Task: estimate the r²SCAN-D4//ωB97X-D3(BJ) result for the gas-phase dissociative electron attachment e⁻ + HfF4(NMe3) → HfF3(NMe3)⁻ + F (remark: not checked against measurements).
Answer: thermochemical threshold at 0 K 6.68 eV

Task: estimate the CCSD(T)//ωB97X-D3(BJ) result for the gas-phase dissociative electron attachment e⁻ + Rh(OMe)2 → Rh(OMe)⁻ + OCH3 (remark: not checked against measurements; a ground state's spin is unsure).
Answer: thermochemical threshold at 0 K 2.18 eV

Task: estimate the ωB97M-V//ωB97X-D3(BJ) result for the gas-phase dissociative ionization e⁻ + SiOI → SiO⁺ + I + 2 e⁻ (remark: not checked against measurements).
Answer: thermochemical threshold at 0 K 11.85 eV

Task: estimate the ωB97M-V//ωB97X-D3(BJ) result for the gas-phase reaction e + WCl2Br2 → WCl2Br + Br⁺ + 2e (remark: not checked against measurements).
Answer: thermochemical threshold at 0 K 14.83 eV

Task: estimate the B2GP-PLYP-D3(BJ)//ωB97X-D3(BJ) result for the IrO⁻ + I dissociation channel of electron attachment to an isolated IrOI molecule (remark: not checked against measurements; a ground state's spin is unsure).
Answer: thermochemical threshold at 0 K 0.87 eV

Q: What does PBE0-D3(BJ)//ωB97X-D3(BJ) give for the gas-phase ion-pair formation e⁻ + PMe2Ph → PMePh⁺ + CH3⁻ + e⁻ (remark: not checked against measurements)?
A: The thermochemical threshold at 0 K is 10.17 eV.

Q: What does ωB97M-V//ωB97X-D3(BJ) give for the gas-phase dissociative ionization e⁻ + Si(OH)3(OEt) → Si(OH)3⁺ + OEt + 2 e⁻ (remark: not checked against measurements; a structure keeps a stray imaginary mode)?
A: The thermochemical threshold at 0 K is 11.90 eV.

Q: What does B2GP-PLYP-D3(BJ)//ωB97X-D3(BJ) give for the gas-phase electron-impact dissociative ionization e + SnF2Br → SnFBr⁺ + F + 2e (remark: not checked against measurements)?
A: The thermochemical threshold at 0 K is 12.85 eV.

Task: estimate the CCSD(T)//ωB97X-D3(BJ) result for the gas-phase dissociative electron attachment e⁻ + Mg(NH2)(NEtMe) → Mg(NH2)⁻ + NEtMe (remark: not checked against measurements).
Answer: thermochemical threshold at 0 K 1.97 eV

Q: What does r²SCAN-D4//ωB97X-D3(BJ) give for the gas-phase dissociative electron attachment e⁻ + Ru(dmbd)(CO)2 → Ru(CO)2⁻ + dmbd (dmbd: 2,3-dimethylbutadiene) (remark: not checked against measurements)?
A: The thermochemical threshold at 0 K is 1.35 eV.

Q: What does PBE0-D3(BJ)//ωB97X-D3(BJ) give for the gas-phase dissociative electron attachment e⁻ + n-C5H12 → CH3CH2CH2CH2CH2⁻ + H (parent molecule: pentane) (remark: not checked against measurements)?
A: The thermochemical threshold at 0 K is 4.32 eV.

Task: estimate the PBE0-D3(BJ)//ωB97X-D3(BJ) result for the electron-induced dipolar dissociation of gaseous BHBr2 into Br⁻ and BHBr⁺ (remark: not checked against measurements).
Answer: thermochemical threshold at 0 K 8.71 eV